Simulation summary

r2SCAN meta-GGA predicts that a normal Si-O bond close to the Si(001)/SiO$_{2}$ interface (0.5 Å into the Si from interface 1, total charge 0, reaction: Si-O + H2 → Si-H + H-O) (remark: one path at one site in one model; not checked against measurements) has an IS energy referenced to the separated reactants, neutral site and gas-phase H$_{2}$ of 0.11 eV, a transition-state energy relative to the isolated neutral site and gas-phase H$_{2}$ of 2.21 eV and an energy of the final state with respect to the neutral site plus free H$_{2}$ of 1.12 eV.
r2SCAN+rVV10 gives a regular Al-O bond near the interface of amorphous Al2O3 on amorphous Si3N4 (1.1 Å into the amorphous Al2O3 from interface 1, total charge 0, reaction: Al-O + H2 → Al-H + H-O) (remark: one path at one site in one model; not checked against measurements) an IS energy referenced to the separated reactants, neutral site and gas-phase H$_{2}$ of 0.42 eV, a transition-state energy relative to the isolated neutral site and gas-phase H$_{2}$ of 1.96 eV and an energy of the final state with respect to the neutral site plus free H$_{2}$ of 1.51 eV.
HSE06 hybrid DFT predicts that an O vacancy near the interface of the (001) face of monoclinic HfO$_{2}$ on amorphous SiO$_{2}$ (0.8 Å into the monoclinic HfO2 from interface 2, total charge 0, reaction: among the atoms of the O vacancy + H2, a step that forms Hf-H) (remark: one path at one site in one model; the start was held apart, and is no minimum; not checked against measurements) has an IS energy referenced to the separated reactants, neutral site and gas-phase H$_{2}$ of -0.36 eV.
r2SCAN meta-GGA gives near-interface regular Si–O bond, a-Hf$_{0.5}$Zr$_{0.5}$O$_{2}$ on a-SiO$_{2}$ (1.5 Å into the amorphous SiO2 from interface 1, total charge 0, reaction: Si-O + H2 → Si-H + H-O) (remark: one path at one site in one model; not checked against measurements) an IS energy referenced to the separated reactants, neutral site and gas-phase H$_{2}$ of 0.58 eV, a transition-state energy relative to the isolated neutral site and gas-phase H$_{2}$ of 1.32 eV and an energy of the final state with respect to the neutral site plus free H$_{2}$ of 0.48 eV.